Computed values

| formula | space group | theory | result |
|---|---|---|---|
| InSnF7 | P21/c | r2SCAN shifted to the HSE06 gap | static index of refraction (electronic only) 1.49; optical permittivity ε_opt 2.23; refractive index n (λ = 589 nm) 1.50; static electronic birefringence 0.007; Δn(589 nm) 0.007; Abbe number (νd) 71 |
| NaIrH2Cl8 | C2/m | r2SCAN+rVV10 | computed bandgap 0.25 eV |
| Tl2FeCl3F | Immm | r2SCAN+U+rVV10 | effective hole mass parallel to b 0.93 mₑ; hole effective mass along a 1.3 mₑ |
| Sm2Cr2C3 | C2/m | r2SCAN meta-GGA | maximum atomic-sphere spin moment excluding 4f moments 0.79 μB |
| La3Ni2Ga3 | C2/m | r2SCAN meta-GGA | elastic modulus c11 104 GPa; elastic modulus c12 55.6 GPa; elastic modulus c13 23.1 GPa; elastic modulus c22 131 GPa; elastic modulus c23 48.2 GPa; elastic modulus c33 109 GPa |
| CsCeAuSe3 | Cmcm | r2SCAN+rVV10 | average QTAIM atomic volume of Cs 36.5 Å³; average QTAIM atomic volume of Ce 19.2 Å³; average QTAIM atomic volume of Au 24.2 Å³; average QTAIM atomic volume of Se 33.1 Å³ |
| In2GaVO6 | R3 | r2SCAN+U | m* of holes parallel to the (001) plane 4.8 mₑ; hole mass parallel to the c-axis 9.4 mₑ |
| La3RhIn | C2/m | r2SCAN meta-GGA | formation energy per atom -0.57 eV/atom |
| FrIF6 | R-3 | r2SCAN+SOC | magnitude of the valence-band spin splitting 0.00 meV; valence-band spin-splitting constant 0.00 eV Å; conduction-band spin splitting Δc 0.00 meV; spin-splitting coefficient α for conduction electrons 0.00 eV Å |
| Ac2UNpO8 | P-1 | r2SCAN meta-GGA | hole effective mass at 14° from [111] 29 mₑ; hole effective mass at 17° from [11−1] 33 mₑ; hole effective mass at 9° from [1−10] 36 mₑ |
| Tl2OsBr4Cl2 | C2/m | r2SCAN+rVV10 | computed Eg^dir 0.54 eV; computed band-gap energy (incl. SOC) 0.44 eV |
| NiCu4 | R-3m | r2SCAN meta-GGA | shear modulus 66.9 GPa; Young's modulus (Y) 178 GPa; Poisson's ratio 0.33; calculated density 9.28 g cm⁻³; A^U 1.6; ratio of bulk modulus to shear modulus 2.62 |